First-principles data

crystal	system	theory	remark	result
amorphous Si3N4 with 4.3 NH2 and 4.3 NH per nm²	O atom (in a molecule with no bond to the surface; bonded to H and C; accepting an H bond from N, donating an H bond to N) of intact adsorbed EtOH, coverage 0.86 per nm²	r2SCAN ΔSCF on r2SCAN+rVV10 geometries	its lab check passed, but had no case like this; one small patch, and a learned potential made the glass; the surface is metastable, as it has a lower form	O 1s binding energy (referenced to the vacuum level of the adsorbate-free surface, calibrated to one measured line) 536.39 eV
F/a-HfO2 at 6.7 F atoms nm⁻²	O atom (bonded to H and C, and to Hf of the surface; donating an H bond to O) of intact adsorbed hexafluoroacetylacetone (enol), coverage = 0.84/nm2	HSE06 ΔSCF on r2SCAN+rVV10 geometries	its lab check passed, but had no case like this; one small patch, and a learned potential made the glass; the surface is metastable, as it has a lower form; a bond of the surface opens	O 1s binding energy (referenced to the vacuum level of the adsorbate-free surface, calibrated to one measured line) 539.66 eV; ΔE_B(O 1s) relative to the substrate line 4.03 eV
clean amorphous Al2O3	surface O atom (bonded to Al, and to C of the adsorbate; 0.6 Å above the adsorbate-free surface's top heavy atom) beside reacted CF2 (split into CF (on Al and O) and F (on Al)), coverage = 0.90/nm2	PBEsol ΔSCF on r2SCAN+rVV10 geometries	its lab check passed, but had no case like this; one small patch, and a learned potential made the glass; other products may be lower; less sure, as electrons probably drifted into a level that the hole pulls down	O 1s binding energy (referenced to the vacuum level of the adsorbate-free surface, calibrated to one measured line) 539.62 eV; ΔE_B(O 1s) relative to the substrate line 2.73 eV
hydroxylated wurtzite ZnO(0001), with 5.6 bridging OH per nm²	surface O atom (bonded to H and Zn, and to Ga of the adsorbate; 0.6 Å above the adsorbate-free surface's top heavy atom) beside the adsorbed product of the step O-H* + Ga(NMe2)3 → O-Ga(NMe2)2* + HNMe2, coverage 0.92 per nm²	PBEsol ΔSCF on r2SCAN+rVV10 geometries	its lab check passed, but had no case like this; the slab has an unscreened polarization field; the slab's own field lowers the top's lines by roughly 0.2 eV against the substrate's; the product may have lower forms	O 1s binding energy (referenced to the vacuum level of the adsorbate-free surface, calibrated to one measured line) 535.10 eV; ΔE_B(O 1s) relative to the substrate line 1.58 eV
(101) surface of α-cristobalite SiO2 with a single-silanol density of 4.9 nm⁻²	O atom (in C7H9O3Ru; bonded to 2 O) of the adsorbed product of the step O-Ru(EtCp)* + O3 → O-Ru(EtCpO3)* (earlier: Ru(EtCp)(dmpd) binds at O-H and loses dmpd as Hdmpd; dmpd = 2,4-dimethylpentadienyl), coverage = 0.61/nm2	HSE06 ΔSCF on r2SCAN+rVV10 geometries	its lab check passed, but had no case like this; the product may have lower forms; less sure, as electrons probably drifted into a level that the hole pulls down	O 1s binding energy (referenced to the vacuum level of the adsorbate-free surface, calibrated to one measured line) 540.44 eV; ΔE_B(O 1s) relative to the substrate line 2.49 eV
hydroxylated monoclinic ZrO2(-111), with 4.5 bridging OH per nm²	surface O atom (bonded to H and Zr, and to Si of the adsorbate; 0.1 Å above the adsorbate-free surface's top heavy atom) beside intact adsorbed SiH2I2, coverage 0.75 per nm²	HSE06 ΔSCF on r2SCAN+rVV10 geometries	its lab check passed, but had no case like this; at best metastable, as a reacted form is lower; a bond of the surface opens	O 1s binding energy (referenced to the vacuum level of the adsorbate-free surface, calibrated to one measured line) 536.84 eV; ΔE_B(O 1s) relative to the substrate line 2.20 eV
hydroxylated hexagonal La2O3(0001), with 10.0 OH per nm²	surface O atom (bonded to 3 La, and to B of the adsorbate; 0.8 Å below the adsorbate-free surface's top heavy atom) beside reacted B2H6 (rearranged), coverage 0.83 per nm²	r2SCAN ΔSCF on r2SCAN+rVV10 geometries	its lab check passed, but had no case like this; one of several forms of this termination; the surface is metastable, as it has a lower form; other products may be lower; a little less sure, as it converged slowly	O 1s binding energy (referenced to the vacuum level of the adsorbate-free surface, calibrated to one measured line) 533.83 eV
Pt(111) with one fcc-bound O atom per four top-layer Pt atoms (2×2 periodicity)	O atom (in C8H10O2Ru; bonded to C; the higher in binding energy of 2 such) of the adsorbed product of the step Ru(dmbd)(CO)3 → Ru(dmbd)(CO)2* + CO* (dmbd = 2,3-dimethylbutadiene), coverage = 0.94/nm2	PBEsol ΔSCF on r2SCAN+rVV10 geometries	its lab check passed, but had no case like this; the program warned about the relaxation's electronic state; the product may have lower forms	O 1s core-level binding energy relative to E_F (calibrated against one experimental peak) 531.44 eV
a-Ta2O5 (4.7 OH/nm²)	O atom (in C6H17HfN2O; bonded to H and Hf; accepting 2 H bonds from O) of the adsorbed product of the step O-Hf(NEtMe)3* + H2O → O-Hf(NEtMe)2(OH)* + HNEtMe (earlier: Hf(NEtMe)4 binds at O-H and loses NEtMe as HNEtMe), coverage = 0.79/nm2	HSE06 ΔSCF on r2SCAN+rVV10 geometries	its lab check passed, but had no case like this; one small patch, and a learned potential made the glass; the surface is metastable, as it has a lower form; the product may have lower forms	O 1s binding energy (referenced to the vacuum level of the adsorbate-free surface, calibrated to one measured line) 536.14 eV; ΔE_B(O 1s) relative to the substrate line 0.83 eV